Calculated properties

gas-phase reaction Be(OEt)2 → Be(OEt) + OEt | PBE0-D3(BJ) (remark: not checked against measurements) | DH_298 (bond dissociation enthalpy): 482.5 kJ/mol | reaction entropy at 298 K and 1 bar: 179 J/(mol K)
gas-phase reaction CoCp(vtms)(CO) → CoCp(CO) + SiMe3(vinyl), vtms: vinyltrimethylsilane | PBE0-D3(BJ) (remark: this method missed its lab check) | DH_298 (bond dissociation enthalpy): 94.0 kJ/mol | reaction entropy at 298 K and 1 bar: 212 J/(mol K)
gas-phase reaction LaCp3(PH3) → LaCp3 + PH3 | PBE0-D3(BJ) (remark: not checked against measurements) | DH_298 (bond dissociation enthalpy): 51.1 kJ/mol | reaction entropy at 298 K and 1 bar: 139 J/(mol K)
gas-phase reaction Te(NH2)2 → Te(NH2) + NH2 | ωB97M-V//PBE0-D3(BJ) (remark: not checked against measurements) | DH_298 (bond dissociation enthalpy): 229.8 kJ/mol | Gibbs free energy change of the reaction at 298 K and 1 bar: 182 kJ/mol | Gibbs free energy change of the reaction at 500 K and 1 bar: 149 kJ/mol | Gibbs free energy change of the reaction at 700 K and 1 bar: 117 kJ/mol
gas-phase reaction Os(CO)4 → Os(CO)3 + CO | CCSD(T)//PBE0-D3(BJ) | DH_298 (bond dissociation enthalpy): 186.7 kJ/mol
gas-phase reaction GeMe(OH)3 → GeMe(OH)2 + OH | PBE0-D3(BJ) (remark: not checked against measurements) | DH_298 (bond dissociation enthalpy): 430.3 kJ/mol | reaction entropy at 298 K and 1 bar: 166 J/(mol K)
gas-phase reaction ReH(CO)5 → ReH(CO)4 + CO | CCSD(T)//PBE0-D3(BJ) (remark: not checked against measurements) | DH_298 (bond dissociation enthalpy): 192.1 kJ/mol
gas-phase reaction PMe2F → PMe2 + F | ωB97M(2)//PBE0-D3(BJ) | DH_298 (bond dissociation enthalpy): 500.7 kJ/mol